compound  symmetry  method  bulk modulus B0 [GPa]
Li3Sc3C2Cl4  P-3m1  r2SCAN meta-GGA  69